DFT results

Compound, Space group, Case, Theory, Remark, Result
PH3 adsorbed on an α-cristobalite SiO2(101) slab carrying 4.9 F per nm², -, "adsorbed as the whole molecule, 0.61 per square nanometre", RPBE-D3//r2SCAN+rVV10, not checked against measurements, adsorption energy E_ads (negative = exothermic) -0.21 eV
triclinic Ge4Se3S, "P-1, #2", "point defect Cr_i, chemically ordered alloy", r2SCAN+rVV10 with HSE06 band edges, a lower state may be missing; less sure for a partly filled d or f shell; a charge may not be stable, charge-state transition level (+3/+2) referenced to the VBM 0.07 eV; charge-state transition level (+3/+2) under the CBM 1.38 eV
HfO2, Pca21, "N migration by the interstitial mechanism, path: the lowest for long-range travel along one line, charge -3", r2SCAN meta-GGA, depends on the cell's size; a rival form or path lies close; not checked against measurements, "activation energy for migration under hydrostatic strain, volume change -1.5% 1.333 eV; activation energy for migration under hydrostatic strain, volume change +1.5% 1.441 eV; activation energy for migration with uniaxial stress along [100] giving -1% strain 1.315 eV; activation energy for migration with uniaxial stress along [100] giving +1% strain 1.462 eV"
amorphous In-Ga-Zn oxide (In:Ga:Zn = 2:1:1), -, "In atom (neighbours O at 2.07, 2.09, 2.20, 2.23, 2.26 and 2.30 Å; nearest metal In at 3.17 Å; 2.73 Å from the defect) at interstitial H (charge 0; as H on metal; nearest metals Zn at 1.7 Å, In at 2.5 Å, Ga at 2.6 Å, In at 2.7 Å and In at 2.7 Å)", HSE06 on r2SCAN geometries, a learned potential made the glass; this method's Ga and In couplings were 30 to 70% too small in two measured radicals; the isotropic part lacks core polarization; this form is never the stable one in HSE06, ¹¹⁵In isotropic hyperfine coupling constant -45.1 MHz; A_min(¹¹⁵In) (hyperfine principal value of smallest magnitude) -43.8 MHz; principal ¹¹⁵In hyperfine coupling constant of intermediate magnitude -45.4 MHz; largest-magnitude principal value of the ¹¹⁵In hyperfine tensor -46.0 MHz
amorphous oxide of Ga and Zn in the atomic ratio 1:1, -, "O atom (bonded to 2 Ga and 1 Zn; 2.74 Å from the defect) at an O vacancy (charge 0; the missing O was bonded to 2 Ga and 2 Zn; nearest metals Zn at 1.7 Å, Ga at 1.8 Å, Ga at 1.8 Å, Zn at 2.6 Å and Zn at 3.1 Å)", r2SCAN meta-GGA, "such values missed their lab check; a learned potential made the glass; the sign means little, as η is near 1", oxygen-17 quadrupolar coupling C_Q -4.31 MHz; electric-field-gradient (EFG) asymmetry η 0.94
lanthanum- and fluorine-doped tetragonal Hf0.5Zr0.5O2 (space group P42/nmc) with La on 6.25% of the cation sites and F on 3.12% of the anion sites, -, "unstressed, disorder represented by a single Hf15Zr15La2O62F2 quasirandom cell", r2SCAN meta-GGA, "the same calculation in r2SCAN+rVV10 missed its lab check; the tetragonal cell is distorted, and is tetragonal only on average", "average low-frequency dielectric constant at constant strain 43.9; smallest principal component of the clamped static dielectric tensor 20.1; intermediate principal low-frequency dielectric constant at constant strain, ionic plus electronic 46.0; maximum principal static dielectric constant, strain-clamped 65.5"
Zr⁺ + I⁻ ion-pair channel in gas-phase electron–ZrI collisions, -, -, ωB97M-V//ωB97X-D3(BJ), not checked against measurements; a ground state's spin is unsure; an atom's spin-orbit lowering may be too small, thermodynamic threshold energy at 0 K 6.75 eV
"Cu2O(100) with a bridging OH density of 5.6 nm⁻², as a model of the native oxide on Cu", -, "H2O adsorbed on a full inhibitor layer of bis(dimethylamino)dimethylsilane (bound by SiMe2(NMe2)2 + H* → SiC4H12N* + C2H7N; 1.4 per nm²), lateral cell area: 1.43 nm²", transition-state theory on HSE06-D3(BJ)//r2SCAN+rVV10, r2SCAN+rVV10 missed its lab check on layers' densities and losses, Arrhenius activation energy of molecular desorption at 250 °C 0.42 eV; log10 k_des (k_des in s⁻¹) for desorption of the intact molecule at 150 °C 11.0; log10 k_des (k_des in s⁻¹) for desorption of the intact molecule at 250 °C 12.0; log10 k_des (k_des in s⁻¹) for desorption of the intact molecule at 350 °C 12.6; log10 k_des (k_des in s⁻¹) for desorption of the intact molecule at 450 °C 13.1
W(C6H6)2* dissociation to W(C6H6)* + C6H6* on Si-terminated WSi2(112) (tetragonal phase), -, -, harmonic transition-state theory on rev-vdW-DF2, "this method missed its lab check on barriers; the path may rise further; the barrier may be far too high, as the path may not begin at the reactant's lowest pose; only an estimate, as no saddle converged", "log10(k1/s⁻¹), forward step, T = 200 °C -8.2; log10(k1/s⁻¹), forward step, T = 300 °C -4.4; log10(k1/s⁻¹), forward step, T = 400 °C -1.7; log10 of the reverse rate constant in s⁻¹ at 300 °C, per site at unit coverages -35.0; log₁₀ of the surface reaction probability per collision from the gas phase at 300 °C -11.3"
"HCl-covered rutile SnO2(110) (3.1 HCl/nm², initially bare)", -, lateral cell area of 1.29 nm², r2SCAN+rVV10, sensitive to the slab's thickness, "mean net atomic charge (Bader) before modification, surface Sn that gains 1 added Cl neighbours 2.53 e; mean net atomic charge (Bader) after modification, surface Sn with 1 added Cl neighbors 2.53 e; initial mean bond distance to back-bonded O neighbours, intact bonds, for surface Sn that takes up 1 added Cl 2.035 Å; dbb(Sn–O), mean over intact back bonds, after modification, surface Sn bonded to 1 added Cl 2.080 Å"
gaseous SiBr3⁺, -, "singlet, cation of: tribromosilyl radical", ωB97X-D3(BJ), -, zero-point vibrational energy (ZPVE) 0.122 eV
gaseous YCl3(NCMe), -, name: (acetonitrile)trichloroyttrium, ωB97X-D3(BJ), -, center–ligand internuclear distance R(Y–Cl) 2.456 Å; Y-N internuclear distance 2.405 Å; smallest Cl–Y–Cl bond angle 117 deg; θ_max(Cl–Y–Cl) 118 deg; smallest Cl–Y–N bond angle 99 deg; largest chlorine–yttrium–nitrogen bond angle 100 deg
reaction 1/3 Ru3(CO)12(g) + 2 O2(g) → Ru(s) + 4 CO2(g), -, -, optB88-vdW//rev-vdW-DF2, "this method missed its lab check, putting depositions too far uphill", "electronic energy of reaction -9.40 eV; reaction free energy ΔG(T = 200 °C, pi = 1 bar for each gas) -10.15 eV; reaction free energy ΔG(T = 300 °C, pi = 1 bar for each gas) -10.31 eV; reaction free energy ΔG(T = 400 °C, pi = 1 bar for each gas) -10.47 eV"
Ta(CH3OH)(CH3O)3N adsorbate on an ε-TaN(10-11) slab with N termination, -, -, rev-vdW-DF2, this method missed its lab check, "formation energy relative to Ta(s), CH4(g), H2O(g), NH3(g) and H2(g) -2.97 eV"
water-induced Ge–Si bond scission in aqueous GeH2(SiH3)-SiH3 (a molecular model of SiGe), -, "adduct-free direct route in pure H₂O, 3 explicit waters in addition to the reactants", PBE0-D3(BJ)/SMD//B3LYP-D4, this method missed its lab check; ωB97M-V's barriers for Ge and SiGe are far above those from measured etch rates, largest free energy barrier at 25 °C measured from the reactants or any preceding minimum 195.4 kJ/mol; log10 of the reaction rate per bond in 1/s from the Eyring equation for pure water at 25 °C -21.4
dissociation of adsorbed CH3CH(CH3)NCHCHNC(CH3)CH3 into adsorbed CH3CH(CH3)NCHCHNC(CH2)CH3 and H on the Al/Ni-terminated NiAl(110) surface, -, -, rev-vdW-DF2, this method missed its lab check, "ETS − EIS, with the adsorbed reactant as initial state 0.87 eV"